We ran r2SCAN on an In atom (bonded to 5 O; 3.25 Å from the defect) at interstitial H (charge +1; as a hydroxyl; nearest metals Zn at 2.2 Å, Zn at 2.6 Å, In at 2.6 Å, In at 2.7 Å and In at 2.8 Å) in amorphous In-Ga-Zn oxide (In:Ga:Zn = 4:2:3) (remark: not checked against measurements; a learned potential made the glass; without the cell's charged background, about 0.2 eV higher per unit of positive charge; with the core hole its sign may differ) and found that its initial-state In 1s binding-energy shift (relative to its element's mean in the defect-free film) is 0.44 eV and its initial-state In 1s binding-energy shift (relative to the same atom without the defect) is -0.20 eV.
We ran r2SCAN on an In atom (bonded to 4 O; 3.84 Å from the defect) at an O vacancy holding two H (charge 0; as two H on metals; the missing O was bonded to 2 Ga and 1 Zn; nearest metals Ga at 1.9 Å, Zn at 2.1 Å, Ga at 2.2 Å, In at 3.4 Å and Ga at 3.7 Å) in low-density amorphous structure of InGaZnO$_4$ at 5.24 grams per cubic centimetre (remark: not checked against measurements; a learned potential made the glass; with the core hole its sign may differ) and found that its initial-state In 1s binding-energy shift (relative to its element's mean in the defect-free film) is 0.34 eV and its initial-state In 1s binding-energy shift (relative to the same atom without the defect) is 0.03 eV.
When an In atom (bonded to 6 O; 3.86 Å from the defect) at interstitial H (charge -1; as H on metal; nearest metals Ga at 1.6 Å, Ga at 2.5 Å, Ga at 2.5 Å, In at 2.9 Å and Ga at 3.2 Å) in a-InGaO (In:Ga = 1:1) is calculated with r2SCAN (remark: not checked against measurements; a learned potential made the glass; usually not the lowest form at this charge; without the cell's charged background, about 0.2 eV higher per unit of positive charge; with the core hole its sign may differ), the initial-state In 1s binding-energy shift (relative to its element's mean in the defect-free film) is 0.25 eV and the initial-state In 1s binding-energy shift (relative to the same atom without the defect) is 0.00 eV.
When an In atom (neighbours O at 2.08, 2.15, 2.21, 2.21, 2.23 and 2.37 Å; nearest metal In at 3.04 Å; 2.6 Å from the defect) at interstitial H (charge +1; as a hydroxyl; nearest metals Ga at 2.5 Å, In at 2.6 Å, In at 2.6 Å, Zn at 2.8 Å and In at 2.9 Å) in a-InGaZnO (In:Ga:Zn = 2:1:1) is calculated with r2SCAN (remark: not checked against measurements; a learned potential made the glass; without the cell's charged background, about 0.2 eV higher per unit of positive charge; with the core hole its sign may differ), the initial-state In 1s binding-energy shift (relative to its element's mean in the defect-free film) is -0.14 eV and the initial-state In 1s binding-energy shift (relative to the same atom without the defect) is -0.48 eV.
We ran r2SCAN on an In atom (bonded to 5 O; 3.63 Å from the defect) at an O vacancy holding two H (charge 0; as two H on metals; the missing O was bonded to 3 In and 1 Ga; nearest metals Ga at 1.9 Å, In at 2.2 Å, In at 2.3 Å, In at 2.5 Å and In at 3.4 Å) in a-InGaO (In:Ga = 2:1) (remark: not checked against measurements; a learned potential made the glass; with the core hole its sign may differ) and found that its initial-state In 1s binding-energy shift (relative to its element's mean in the defect-free film) is -0.26 eV and its initial-state In 1s binding-energy shift (relative to the same atom without the defect) is 0.09 eV.
We ran r2SCAN on an In atom (bonded to 6 O; 3.03 Å from the defect) at interstitial H (charge -1; as H on metal; nearest metals In at 1.9 Å, In at 1.9 Å, In at 2.1 Å, In at 3.0 Å and In at 3.2 Å) in amorphous In-Zn oxide (In:Zn = 5:1) (remark: not checked against measurements; a learned potential made the glass; usually not the lowest form at this charge; without the cell's charged background, about 0.2 eV higher per unit of positive charge; with the core hole its sign may differ) and found that its initial-state In 1s binding-energy shift (relative to its element's mean in the defect-free film) is -0.12 eV and its initial-state In 1s binding-energy shift (relative to the same atom without the defect) is 0.01 eV.
We ran r2SCAN on an In atom (bonded to 5 O; 3.96 Å from the defect) at interstitial H (charge -1; as H on metal; nearest metals Zn at 1.8 Å, In at 2.0 Å, In at 2.1 Å, Zn at 3.2 Å and In at 3.3 Å) in a-InGaZnO (In:Ga:Zn = 10:1:1) (remark: not checked against measurements; a learned potential made the glass; usually not the lowest form at this charge; without the cell's charged background, about 0.2 eV higher per unit of positive charge; with the core hole its sign may differ) and found that its initial-state In 1s binding-energy shift (relative to its element's mean in the defect-free film) is -0.13 eV and its initial-state In 1s binding-energy shift (relative to the same atom without the defect) is -0.05 eV.
When an In atom (bonded to 5 O; 3.07 Å from the defect) at interstitial H (charge -1; as a hydroxyl; nearest metals Zn at 2.4 Å, In at 2.6 Å, In at 2.8 Å, In at 2.9 Å and In at 3.1 Å) in amorphous In-Ga-Zn oxide (In:Ga:Zn = 5:1:6) is calculated with r2SCAN (remark: not checked against measurements; a learned potential made the glass; metals trap two of the electrons, and in HSE06 such forms are almost never as stable as charge +1; includes a lasting rearrangement of the glass; without the cell's charged background, about 0.2 eV higher per unit of positive charge; with the core hole its sign may differ), the initial-state In 1s binding-energy shift (relative to its element's mean in the defect-free film) is 0.39 eV and the initial-state In 1s binding-energy shift (relative to the same atom without the defect) is 0.20 eV.
When an In atom (bonded to 5 O; 2.95 Å from the defect) at an O vacancy (charge +2; the missing O was bonded to 4 In; nearest metals In at 2.2 Å, In at 2.5 Å, In at 2.9 Å, In at 3.0 Å and In at 3.6 Å) in amorphous In$_2$O$_3$ is calculated with r2SCAN (remark: not checked against measurements; a learned potential made the glass; without the cell's charged background, about 0.2 eV higher per unit of positive charge; with the core hole its sign may differ), the initial-state In 1s binding-energy shift (relative to its element's mean in the defect-free film) is 0.15 eV and the initial-state In 1s binding-energy shift (relative to the same atom without the defect) is 0.25 eV.
When an In atom (bonded to 5 O; 2.12 Å from the defect) at an O vacancy (charge 0; the missing O was bonded to 4 In; nearest metals In at 1.9 Å, In at 2.1 Å, In at 2.2 Å, In at 2.4 Å and Zn at 3.5 Å) in a-InZnO (In:Zn = 1:1) is calculated with r2SCAN (remark: not checked against measurements; a learned potential made the glass; it may ionize in a larger cell; with the core hole its sign may differ), the initial-state In 1s binding-energy shift (relative to its element's mean in the defect-free film) is 0.32 eV and the initial-state In 1s binding-energy shift (relative to the same atom without the defect) is 0.21 eV.
We ran r2SCAN on an In atom (bonded to 5 O; 3.52 Å from the defect) at an O vacancy holding one H (charge -1; as H on metal; the missing O was bonded to 3 In; nearest metals In at 1.5 Å, In at 2.2 Å, Ga at 2.5 Å, In at 2.7 Å and In at 3.5 Å) in a-InGaZnO (In:Ga:Zn = 3:1:2) (remark: not checked against measurements; a learned potential made the glass; it may ionize in a larger cell; metals trap two of the electrons, and in HSE06 such forms are almost never as stable as charge +1; includes a lasting rearrangement of the glass; without the cell's charged background, about 0.2 eV higher per unit of positive charge; with the core hole its sign may differ) and found that its initial-state In 1s binding-energy shift (relative to its element's mean in the defect-free film) is -0.06 eV and its initial-state In 1s binding-energy shift (relative to the same atom without the defect) is -0.09 eV.
We ran r2SCAN on an In atom (bonded to 5 O; 3.76 Å from the defect) at interstitial H (charge -1; as H on metal; nearest metals In at 1.8 Å, In at 2.3 Å, In at 2.4 Å, Zn at 2.7 Å and In at 3.4 Å) in a-InGaZnO (In:Ga:Zn = 5:1:3) (remark: not checked against measurements; a learned potential made the glass; usually not the lowest form at this charge; includes a lasting rearrangement of the glass; without the cell's charged background, about 0.2 eV higher per unit of positive charge; with the core hole its sign may differ) and found that its initial-state In 1s binding-energy shift (relative to its element's mean in the defect-free film) is -0.23 eV and its initial-state In 1s binding-energy shift (relative to the same atom without the defect) is -0.15 eV.
We ran r2SCAN on an In atom (bonded to 5 O; to 6 O without the defect; 3.58 Å from the defect) at an O vacancy (charge +2; the missing O was bonded to 2 In and 1 Ga; nearest metals In at 2.4 Å, In at 2.5 Å, Ga at 3.0 Å, In at 3.2 Å and Ga at 3.4 Å) in a-InGaO (In:Ga = 3:1) (remark: not checked against measurements; a learned potential made the glass; without the cell's charged background, about 0.2 eV higher per unit of positive charge; with the core hole its sign may differ) and found that its initial-state In 1s binding-energy shift (relative to its element's mean in the defect-free film) is 0.23 eV and its initial-state In 1s binding-energy shift (relative to the same atom without the defect) is 0.03 eV.
We ran r2SCAN on an In atom (bonded to 4 O; to 5 O without the defect; 2.38 Å from the defect) at an O vacancy (charge 0; the missing O was bonded to 2 In, 1 Ga and 1 Zn; nearest metals Ga at 1.3 Å, In at 2.0 Å, In at 2.4 Å, Zn at 2.5 Å and In at 3.5 Å) in a-InGaZnO (In:Ga:Zn = 4:1:1) (remark: not checked against measurements; a learned potential made the glass; with the core hole its sign may differ) and found that its initial-state In 1s binding-energy shift (relative to its element's mean in the defect-free film) is 0.44 eV and its initial-state In 1s binding-energy shift (relative to the same atom without the defect) is 0.34 eV.
When an In atom (bonded to 5 O; 3.50 Å from the defect) at an O vacancy holding two H (charge +2; as one H on metal and a hydroxyl; the missing O was bonded to 1 In and 2 Ga; nearest metals Ga at 1.8 Å, In at 2.1 Å, Ga at 2.2 Å, In at 3.3 Å and Ga at 3.6 Å) in a-InGaO (In:Ga = 1:2) is calculated with r2SCAN (remark: not checked against measurements; a learned potential made the glass; the structure isn't a minimum in HSE06; without the cell's charged background, about 0.2 eV higher per unit of positive charge; with the core hole its sign may differ), the initial-state In 1s binding-energy shift (relative to its element's mean in the defect-free film) is -0.03 eV and the initial-state In 1s binding-energy shift (relative to the same atom without the defect) is -0.08 eV.
We ran r2SCAN on an In atom (bonded to 6 O; 2.73 Å from the defect) at interstitial H (charge -1; as a hydroxyl; nearest metals Zn at 2.3 Å, Zn at 2.4 Å, Zn at 2.5 Å, In at 2.5 Å and Zn at 2.7 Å) in a-InGaZnO (In:Ga:Zn = 2:1:3) (remark: not checked against measurements; a learned potential made the glass; it may ionize in a larger cell; metals trap two of the electrons, and in HSE06 such forms are almost never as stable as charge +1; includes a lasting rearrangement of the glass; without the cell's charged background, about 0.2 eV higher per unit of positive charge; with the core hole its sign may differ) and found that its initial-state In 1s binding-energy shift (relative to its element's mean in the defect-free film) is -0.73 eV and its initial-state In 1s binding-energy shift (relative to the same atom without the defect) is -0.06 eV.
When an In atom (bonded to 4 O; to 5 O without the defect; 2.17 Å from the defect) at an O vacancy (charge +2; the missing O was bonded to 1 In and 3 Zn; nearest metals Zn at 1.9 Å, Zn at 2.1 Å, In at 2.2 Å, Zn at 2.5 Å and Zn at 3.6 Å) in a-InGaZnO (In:Ga:Zn = 1:1:4) is calculated with r2SCAN (remark: not checked against measurements; a learned potential made the glass; without the cell's charged background, about 0.2 eV higher per unit of positive charge; with the core hole its sign may differ), the initial-state In 1s binding-energy shift (relative to its element's mean in the defect-free film) is 0.33 eV and the initial-state In 1s binding-energy shift (relative to the same atom without the defect) is 0.75 eV.